| crystal | space group | functional | net magnetic moment μ [μ_B/atom] |
|---|---|---|---|
| ordered LiTe0.5S1.5 | P2_1/c, #14 | DFT-r2SCAN | 0.00 |